r2SCAN+rVV10 run on (0001) face of beta-Si3N4 carrying 6.0 NH2 sites and 6.0 NH sites per nm², band of the symmetric C-H stretch of CH3 bonded to C (2 modes per cell) at the reacting site before the step N-Hf(NH2)(NEtMe)2* + NH3 → N-Hf(NH2)2(NEtMe)* + HNEtMe (earlier: Hf(NEtMe)4 binds at N-H and loses NEtMe as HNEtMe, then NH3 replaces the grafted group's NEtMe with NH2, releasing HNEtMe), cell area 1.5 nm² finished: average length of the stretching bonds = 1.095 Å, Cartesian interatomic force constant along the bond = 29.5 eV/Å²
GGA-PBEsol run on H-passivated Ge(100)-2×1 surface made up of H–Ge–Ge–H dimers, band of the C-C stretch of CH3 bonded to C (mixed with the rock of CH3 bonded to C; N-C stretch of CH2 bonded to C and N; the lower in wavenumber of 2 such; 3 modes per cell) at the reacting site after the step Ge-H* + Hf(NEtMe)4 → Ge-Hf(NEtMe)3* + HNEtMe, cell area 1.3 nm² (remark: the product may have lower forms) finished: average length of the stretching bonds = 1.519 Å
GGA-PBEsol run on hydroxylated α-Al2O3(0001), with 15.3 bridging OH per nm², band of the O-H stretch of weakly hydrogen-bonded OH bonded to two Al (one mode per cell) at the reacting site after the step O-H* + SiPh(OMe)3 → O-SiPh(OMe)2* + MeOH, 1.4 nm² cell (remark: the product may have lower forms) finished: average length of the stretching bonds = 0.973 Å
r2SCAN+rVV10 run on Si(100)-(2×1), with one NH2 and one H on each dimer, and every NH2 on the same side of the row, band of the antisymmetric C-H stretch of CH3 bonded to N (the lower in wavenumber of 2 such; 3 modes per cell) at the reacting site after the step N-H* + Hf(NEtMe)4 → N-Hf(NEtMe)3* + HNEtMe, 1.2 nm² cell (remark: the product may have lower forms) finished: average length of the stretching bonds = 1.101 Å, Cartesian interatomic force constant along the bond = 27.1 eV/Å²
r2SCAN+rVV10 run on amorphous InGaZnO4 with 6.9 OH per nm², band of the symmetric Si-Cl stretch of Cl bonded to Si (the 2nd highest in wavenumber of 3 such; one mode per cell) at the reacting site before the step O-H* + O-Si(SiCl3)Cl2* → (O)2Si(SiCl3)Cl* + HCl (earlier: Si2Cl6 binds at O-H and loses Cl as HCl; SiCl3 = trichlorosilyl), 1.2 nm² cell (remark: one small patch, and a learned potential made the glass) finished: average length of the stretching bonds = 2.056 Å, Cartesian interatomic force constant along the bond = 13.9 eV/Å²
rev-vdW-DF2 run on α-cristobalite SiO2(101) with 4.9 single silanols per nm², band of the O-H stretch of hydrogen-bonded OH bonded to Al and Si (one mode per cell) at the reacting site after the step O-SiMe3* + AlMe3 → O-AlMe2* + SiMe4 (earlier: SiMe3(NMe2) binds at O-H and loses NMe2 as HNMe2), 1.6 nm² cell (remark: the product may have lower forms) finished: average length of the stretching bonds = 0.991 Å
rev-vdW-DF2 run on Ru(0001) with no preadsorbed species, band of the symmetric C-H stretch of CH2 bonded to N and Ru (mixed with the symmetric C-H stretch of CH3 bonded to N; one mode per cell) at the reacting site after the step NMe2* → MeN=CH2* + H* (earlier: NMe2 is adsorbed alone), cell area 1.0 nm² (remark: the product may have lower forms) finished: average length of the stretching bonds = 1.109 Å
rev-vdW-DF2 run on clean (-111) surface of HfO2 in the monoclinic phase, band of the Hf-Cl stretch of Cl bonded to Hf (one mode per cell) at the reacting site after the step HfCl3* → HfCl2* + Cl* (earlier: HfCl4 dissociates at its bond to Cl), cell area 1.3 nm² (remark: the product may have lower forms) finished: average length of the stretching bonds = 2.339 Å
GGA-PBEsol run on GaN(10-10), with one NH2 on each top Ga and one H on each top N, band of the antisymmetric Si-C stretch of CH3 bonded to Si (mixed with the rock of CH3 bonded to Si; 2 modes per cell) at the reacting site after the step N-H* + SiMe3(NMe2) → N-SiMe3* + HNMe2, 1.0 nm² cell (remark: another conformer than in r2SCAN+rVV10; the product may have lower forms) finished: average length of the stretching bonds = 1.879 Å
r2SCAN+rVV10 run on Rh(111) with no preadsorbed species, band of the C-H stretch of CH3 bonded to two Rh (the lower in wavenumber of 2 such; one mode per cell) at the reacting site after the step OMe* → O* + CH3* (earlier: OMe is adsorbed alone), cell area 1.0 nm² (remark: the product may have lower forms) finished: average length of the stretching bonds = 1.147 Å, Cartesian interatomic force constant along the bond = 18.6 eV/Å²
rev-vdW-DF2 run on otherwise H-covered Si0.25Ge0.75(001)-2×1, band of the symmetric Si-B stretch of BH2 bonded to two Si (one mode per cell) at the reacting site after the step B2H6(g) → BH3* + BH3(g) (at the two atoms of one dimer (bare Si and bare Si)), 2.5 nm² cell (remark: the product may have lower forms) finished: average length of the stretching bonds = 2.072 Å
rev-vdW-DF2 run on Mo(110) with no preadsorbed species, band of the C-H stretch of CH2 bonded to C and two Mo (the higher in wavenumber of 2 such; one mode per cell) at the reacting site after the step Et* → CH2=CH2* + H* (earlier: Et is adsorbed alone), cell area 1.1 nm² (remark: the product may have lower forms) finished: average length of the stretching bonds = 1.099 Å